Simulation summary

DFT-PBEsol predicts that tetragonal intermetallic BaScSn (No. 129) has an electrical resistivity at 300 K of 83.9 μΩ-cm.
DFT-PBEsol predicts that TiTaZn4 (P4/mmm) (on the lattice of TiVZn4) has an electrical resistivity at 300 K of 10.2 μΩ-cm.
DFT-r2SCAN gives Pd2Au2Al (I4/mmm) an electrical resistivity at 300 K of 6.5 μΩ-cm.
DFT-r2SCAN gives cubic intermetallic Zr₃Ga (No. 223) an electrical resistivity at 300 K of 56.4 μΩ-cm.